DFT results

formula & space group & method & remark & result \\
\hline
In1 Na1 S2 & I-42d, No. 122 & PET-OMat-S (machine-learned potential) & - & energy of formation -0.9 eV per atom \\
Hf7 O16 Zn2 & R-3, No. 148 & DFT-r2SCAN & doubtful & hole mass (harmonic mean over directions) 4.897 m_e \\